La3Cu4In4 (space group I-43m) by PBEsol -> ΔE$_{f}$ -0.31 eV per atom